{"compound": "tetragonal CsAuS2", "space_group": "P4/mbm", "method": "r2SCAN+rVV10", "formation enthalpy [eV/atom]": -0.76}
{"compound": "rhombohedral V8Ga4BC3", "space_group": "R3m", "method": "WC", "remark": "doubtful: it includes the strain energy of another functional's geometry", "energy of mixing ΔE_mix (reference states: V2GaC and V2GaB, both in space group R3m) [meV atom⁻¹]": -6.195}
{"compound": "monoclinic Sr3CaAu2O4Cl2", "space_group": "Pm", "method": "SevenNet-l3i5 (machine-learned potential)", "energy of mixing ΔE_mix (reference states: Ca2AuO2Cl and Sr2AuO2Cl, both in space group R-3m) [meV atom⁻¹]": 6.967}
{"compound": "hexagonal HfPtAl", "space_group": "P-62c", "system": "neutral Hf vacancy (VHf), 36-atom simulation cell, with respect to the elemental phases", "method": "r2SCAN meta-GGA", "formation energy E_f [eV]": 3.38}